Simulation summary

transition-state theory with Eckart tunneling on CCSD(T)//ωB97X-D3(BJ) gives the gas-phase protolysis RuO(OH)F3 + H2O → RuO(OH)2F2 + HF (remark: the same calculation in ωB97M-V missed its lab check on rates; its basis overbinds saddles with such heavy atoms, so the barrier is probably too low) a log₁₀ of the second-order rate constant (cm³ molecule⁻¹ s⁻¹) in the infinite-pressure limit at 100 °C of -15.2, a log₁₀ of the second-order rate constant (cm³ molecule⁻¹ s⁻¹) in the infinite-pressure limit at 200 °C of -15.0, a log₁₀ of the second-order rate constant (cm³ molecule⁻¹ s⁻¹) in the infinite-pressure limit at 300 °C of -14.8 and a log₁₀ of the second-order rate constant (cm³ molecule⁻¹ s⁻¹) in the infinite-pressure limit at 400 °C of -14.7.
transition-state theory with Eckart tunneling on PW6B95-D3(BJ)//ωB97X-D3(BJ) gives the gas-phase protolysis Pt(CH3)3Cp + HBr → Pt(CH3)3Br + CpH (remark: the same calculation in ωB97M-V missed its lab check on rates) a log₁₀ of the second-order rate constant (cm³ molecule⁻¹ s⁻¹) in the infinite-pressure limit at 100 °C of -23.4, a log₁₀ of the second-order rate constant (cm³ molecule⁻¹ s⁻¹) in the infinite-pressure limit at 200 °C of -21.3, a log₁₀ of the second-order rate constant (cm³ molecule⁻¹ s⁻¹) in the infinite-pressure limit at 300 °C of -19.9 and a log₁₀ of the second-order rate constant (cm³ molecule⁻¹ s⁻¹) in the infinite-pressure limit at 400 °C of -18.9.
transition-state theory with Eckart tunneling on CCSD(T)//ωB97X-D3(BJ) gives the protolytic elimination of H2 from GeH4 + CH3CH2OH to form GeH3OCH2CH3 in the gas phase (remark: the same calculation in ωB97M-V missed its lab check on rates; its basis overbinds saddles with such heavy atoms, so the barrier is probably too low) a log₁₀ of the second-order rate constant (cm³ molecule⁻¹ s⁻¹) in the infinite-pressure limit at 100 °C of -38.2, a log₁₀ of the second-order rate constant (cm³ molecule⁻¹ s⁻¹) in the infinite-pressure limit at 200 °C of -33.0, a log₁₀ of the second-order rate constant (cm³ molecule⁻¹ s⁻¹) in the infinite-pressure limit at 300 °C of -29.5 and a log₁₀ of the second-order rate constant (cm³ molecule⁻¹ s⁻¹) in the infinite-pressure limit at 400 °C of -27.0.
transition-state theory with Eckart tunneling on PBE0-D3(BJ)//ωB97X-D3(BJ) gives the formation of Ru(OH)F5 from RuOF4 and HF via gas-phase addition (remark: not checked against measurements; spin-contaminated; needs a change of spin, so may be far slower; another path, which needs no crossing of spins, may set the rate; may be far slower at low pressure) a log10 of the triplet-channel high-pressure limiting rate coefficient in cm³ molecule⁻¹ s⁻¹ at 100 °C of -27.4, a log10 of the triplet-channel high-pressure limiting rate coefficient in cm³ molecule⁻¹ s⁻¹ at 200 °C of -24.2, a log10 of the triplet-channel high-pressure limiting rate coefficient in cm³ molecule⁻¹ s⁻¹ at 300 °C of -22.0 and a log10 of the triplet-channel high-pressure limiting rate coefficient in cm³ molecule⁻¹ s⁻¹ at 400 °C of -20.5.